Calculated properties

At the r2SCAN level, a copper interstitial defect (Cu$_{\mathrm{i}}$) in α-quartz silicon(IV) oxide (μ$_{tot}$(q = +1) = 0 μB, μ$_{tot}$(q = 0) = 1 μB) (remark: one charge is never the lowest (negative U); such energies were too low in their lab check) shows an optical ionization energy (vertical) for electron detrapping from charge 0 of 3.95 eV and a vertical luminescence energy for valence-band hole capture, initial defect charge 0 of 2.66 eV. At the HISS level, Au on Hf's site in monoclinic HfO2 (P21/c) (net spin 1 μB at charge +2 and 0 μB at charge +1) (remark: the host also self-traps holes; such values missed their lab check) shows an E$_{opt}$ (vertical), hole photoionization to the valence band from charge +2 of 2.09 eV. According to HSE06, the vacancy–indium complex (VSi–InSi) in elemental silicon (μ$_{tot}$(q = -1) = 2 μB, μ$_{tot}$(q = -2) = 1 μB) (remark: it has rearranged away from the named sites; the spin is unsure; such energies were too low in their lab check) has an optical ionization energy (vertical) for electron detrapping from charge -2 of 0.06 eV and a vertical luminescence energy for valence-band hole capture, initial defect charge -2 of 1.08 eV. According to r2SCAN, a gallium-on-aluminum substitution (GaAl) in alpha-aluminium oxide (μ$_{tot}$(q = -1) = 1 μB, μ$_{tot}$(q = -2) = 0 μB) (remark: one charge is never the lowest (negative U); such energies were too low in their lab check) has an optical ionization energy (vertical) for electron detrapping from charge -2 of 2.36 eV and a vertical luminescence energy for valence-band hole capture, initial defect charge -2 of 4.79 eV. At the r2SCAN level, a nitrogen-on-oxygen substitution (NO) in indium gallium zinc oxide (P2/m) (cation-ordered structure, O site coordinated by 3 In + 1 Zn, average distance 2.12 Å, total magnetic moment 1 μB for q = +4 and 2 μB for q = +3, metastable configuration for q = +3) (remark: it has rearranged away from the named sites; one charge is never the lowest (negative U); an unsure charge correction; such energies were too low in their lab check) shows an optical ionization energy (vertical) for electron detrapping from charge +3 of 1.31 eV and a vertical luminescence energy for valence-band hole capture, initial defect charge +3 of 0.48 eV. At the HSE06 level, an antimony-on-silicon substitution (SbSi) in beta-trisilicon tetranitride (μ$_{tot}$(q = -2) = 1 μB, μ$_{tot}$(q = -3) = 0 μB) (remark: it has rearranged away from the named sites; such energies were too low in their lab check) shows an optical ionization energy (vertical) for electron detrapping from charge -3 of 2.10 eV and a vertical luminescence energy for valence-band hole capture, initial defect charge -3 of 3.67 eV. At the HSE06 level, a carbon interstitial defect (C$_{\mathrm{i}}$) in monoclinic gallia (spin magnetic moments of 0 and 1 μB in charge states 0 and -1, respectively, metastable in charge state 0) (remark: a lower electronic state was found; such energies were too low in their lab check) shows an optical ionization energy (vertical) for electron detrapping from charge -1 of 2.31 eV. According to HSE06, a platinum interstitial defect (Pt$_{\mathrm{i}}$) in 4H-carborundum (P6$_3$mc) (μ$_{tot}$(q = 0) = 0 μB, μ$_{tot}$(q = -1) = 1 μB) (remark: such energies were too low in their lab check) has an optical ionization energy (vertical) for electron detrapping from charge -1 of 1.05 eV and a vertical luminescence energy for valence-band hole capture, initial defect charge -1 of 2.09 eV. At the r2SCAN level, a chromium-on-zirconium substitution (CrZr) in monoclinic zirconium oxide (μ$_{tot}$(q = +2) = 0 μB, μ$_{tot}$(q = +1) = 1 μB) (remark: the same atoms are lower as another defect; the spin is unsure; a lower electronic state was found; the host also self-traps holes; such energies were too low in their lab check) shows an E$_{opt}$ (vertical), hole photoionization to the valence band from charge +2 of 1.31 eV. At the HSE06 level, nitrogen on the aluminum site (NAl) in aluminium nitride (μ$_{tot}$(q = -1) = 1 μB, μ$_{tot}$(q = -2) = 2 μB) (remark: such energies were too low in their lab check) shows an optical ionization energy (vertical) for electron detrapping from charge -2 of 3.71 eV and a vertical luminescence energy for valence-band hole capture, initial defect charge -2 of 1.89 eV. According to r2SCAN, Co on Hf's site in HfZrO4 (Pc) (net spin 4 μB at charge +1 and 5 μB at charge 0, in a metastable form at charge +1) (remark: the same atoms are lower as another defect; may be a broken-symmetry spin state; a lower electronic state was found; the spin is unsure; the host also self-traps holes; such energies were too low in their lab check) has an E$_{opt}$ (vertical), hole photoionization to the valence band from charge +1 of 1.17 eV. At the HSE06 level, the vacancy–gallium complex (VSi–GaSi) in zinc-blende Si$_{0.5}$Ge$_{0.5}$ (ordered-alloy cell, N↑ − N↓ equivalent to 1 μB with defect charge -2 and 0 μB with defect charge -3) (remark: the same atoms are lower as another defect; the pair isn't bound at some charges; such energies were too low in their lab check) shows an optical ionization energy (vertical) for electron detrapping from charge -3 of 0.21 eV and a vertical luminescence energy for valence-band hole capture, initial defect charge -3 of 0.89 eV.